Calculated properties

[G0W0@ωB97X-D3(BJ)//ωB97X-D3(BJ)] gaseous SnCl2(thf), name: dichloro(tetrahydrofuran)tin (remark: not checked against measurements): BE of occupied level 8 (levels counted from the highest, degeneracies grouped) = 13.0 eV, BE of occupied level 9 (levels counted from the highest, degeneracies grouped) = 13.0 eV, BE of occupied level 10 (levels counted from the highest, degeneracies grouped) = 13.5 eV, BE of occupied level 11 (levels counted from the highest, degeneracies grouped) = 13.5 eV, BE of occupied level 12 (levels counted from the highest, degeneracies grouped) = 14.8 eV, BE of occupied level 13 (levels counted from the highest, degeneracies grouped) = 15.3 eV
[G0W0@ωB97X-D3(BJ)//ωB97X-D3(BJ)] gaseous AlH3(NHMe2), name: (dimethylamine)trihydridoaluminium (remark: not checked against measurements): BE of occupied level 8 (levels counted from the highest, degeneracies grouped) = 18.3 eV, BE of occupied level 9 (levels counted from the highest, degeneracies grouped) = 22.4 eV, BE of occupied level 10 (levels counted from the highest, degeneracies grouped) = 24.2 eV, BE of occupied level 11 (levels counted from the highest, degeneracies grouped) = 30.0 eV
[G0W0@ωB97X-D3(BJ)//ωB97X-D3(BJ)] gaseous SnMe2F2, name: difluorodimethyltin (remark: not checked against measurements): BE of occupied level 8 (levels counted from the highest, degeneracies grouped) = 17.1 eV, BE of occupied level 9 (levels counted from the highest, degeneracies grouped) = 23.3 eV, BE of occupied level 10 (levels counted from the highest, degeneracies grouped) = 35.0 eV
[G0W0@ωB97X-D3(BJ)//ωB97X-D3(BJ)] gaseous Zn(dmae)2, name: bis(2-dimethylaminoethoxo)zinc (remark: not checked against measurements): BE of occupied level 8 (levels counted from the highest, degeneracies grouped) = 13.0 eV, BE of occupied level 9 (levels counted from the highest, degeneracies grouped) = 13.0 eV, BE of occupied level 10 (levels counted from the highest, degeneracies grouped) = 13.6 eV, BE of occupied level 11 (levels counted from the highest, degeneracies grouped) = 14.1 eV, BE of occupied level 12 (levels counted from the highest, degeneracies grouped) = 14.3 eV, BE of occupied level 13 (levels counted from the highest, degeneracies grouped) = 14.4 eV